DFT results

* titanium gallium germanide TiGaGe (Cmcm): r2SCAN+rVV10 density 6.73 g/cm³, energy above competing phases 15 meV/atom, cohesive energy 4.49 eV/atom, states at Fermi level 0.50 per eV per atom